[r2SCAN+rVV10] perovskite-phase BaZrO3 with 1 zirconium substituted for barium and 1 barium vacancy for every 8 formula units, lowest-energy configuration found, zero stress, space group Pmm2 (remark: not checked against measurements): average Ba bond length = 2.858 Å, d_min of Ba bonds = 2.641 Å, effective coordination number of Ba = 10.3, largest Ba displacement magnitude u_max from ideal positions = 0.34 Å, average Zr bond length = 2.115 Å, d_min of Zr bonds = 2.037 Å